According to GGA-PBE, the (1 1 1) L12 ScIn3 surface (film thickness 7.7 Å) (remark: doubtful: it includes the strain energy of another functional's geometry) has a surface energy per unit area of 0.55 J/m2.

At the GGA-PBE level, the (1 0 0) ordered Zr0.5Ti0.5O2 surface in I-4m2, #119 (film thickness 3.9 Å) shows a surface energy per unit area of 0.56 J/m2.

According to GGA-PBEsol, the (11-20) As1 Mn1 O3 surface in R3m, #160 (film thickness 8.2 Å) has a surface energy per unit area of 0.62 J/m2.

At the r²SCAN level, the (1 1 0) chalcopyrite copper gallium diselenide surface (film thickness 3.9 Å) (remark: doubtful: it includes the strain energy of another functional's geometry) shows a surface energy per unit area of 0.36 J/m2.

According to PET-OMAD-S (machine-learned potential), the (100) surface of LaCu2Si2 in I4/mmm (6.2 Å film) has a surface energy per unit area of 1.36 J/m2.

At the GGA-PBE level, the (11-20) Cu4 Na1 Sb2 surface in R-3m, #166 (film thickness 6.4 Å) shows a surface energy per unit area of 0.60 J/m2.

At the GGA-PBEsol level, the (0 1 0) beta-sodium aluminate surface (film thickness 10.6 Å) (remark: doubtful: it includes the strain energy of another functional's geometry) shows a surface energy per unit area of 1.46 J/m2.

According to MACE-MPA-0 (machine-learned potential), the (0 1 0) C54 titanium disilicide surface in Fddd, #70 (film thickness 6.1 Å) has a surface energy per unit area of 1.98 J/m2.

At the r²SCAN level, the (100) surface of Sr2ZrSnO6 in P4/mbm (5.8 Å film) shows a surface energy per unit area of 1.15 J/m2.

According to PET-OMat-S (machine-learned potential), the (11-20) Na1 S2 Yb1 surface in R-3m, #166 (film thickness 3.9 Å) has a surface energy per unit area of 0.61 J/m2.

At the DFT-LDA level, the (11-20) surface of SrPtAs in P63/mmc (10.7 Å film) (remark: doubtful: it includes the strain energy of another functional's geometry) shows a surface energy per unit area of 1.10 J/m2.

According to rVV10, the (11-20) WC-type niobium nitride surface (film thickness 8.8 Å) (remark: doubtful: it includes the strain energy of another functional's geometry) has a surface energy per unit area of 3.19 J/m2.